Simulation summary

Compound; Method; Shortest interatomic distance across the interface [Å]; Interface dipole barrier [eV]
Pmmn Cu3Sn(001) on Cm AlGa3N4(010) [wurtzite (11-20)]; r²SCAN+rVV10; 2.06; 0.18